Calculated properties

With EAM (force field), we obtain for Ti₃NiAg₂Al₁₅ intermetallic in Cm (remark: doubtful: it relaxed to a cell whose proportions differ from the given one's by over 8%) a speed of sound (shear waves, polycrystal) of 2.633 km s⁻¹ and a Debye characteristic temperature from elastic data of 344.9 K.
Calculations on Sn substituting for As (site 3 of 4) in Ga4Al3As4Sb3 in P1 (1 in 8) with PBEsol+D3 (remark: doubtful: it includes the strain energy of another functional's geometry) yield a substitutional energy of 1.32 eV.
With DFT (r2SCAN), we obtain for Fe_Ge (site 3 of 3) in calcium metagermanate wollastonite (1 out of 6) a net magnetic moment of the simulation cell (spin only) of 4 μ_B and a largest local spin magnetic moment μ_spin of 2.987 μ_B.
Calculations on a (010) film of Ba₅ZnIn₂ intermetallic (approximately 7 Å thick, indexed in the ordered unit cell, with La on the outermost Ba sites) with DFT (r2SCAN) yield an average DOS within approximately ±0.2 eV of the Fermi level of 1.098 states/eV per atom.